{"compound": "Ba4Bi2S", "space_group": "I4/mmm", "system": "under 3 GPa pressure", "method": "r²SCAN", "remark": "doubtful: two programs disagree under PBEsol", "conduction-band effective mass [m_0]": 0.39}
{"compound": "TlNiAlF6", "space_group": "P312", "method": "GGA-PBEsol", "conduction-band effective mass [m_0]": 5.05}
{"compound": "LiIO3", "space_group": "P63", "method": "LDA", "conduction-band effective mass [m_0]": 0.58}
{"compound": "Sr2AsF", "space_group": "R-3m", "method": "LDA", "conduction-band effective mass [m_0]": 0.21}